[PBEsol] La2CuGa4Al3 in No. 21, substitutional Fe on the Al site (5-fold site), 1 in 9: ΔE_sub = 0.4 eV
[r2SCAN+rVV10] GeBi2Se4 in No. 166, sheet, 1 layer: VBM depth below vacuum = 5.9 eV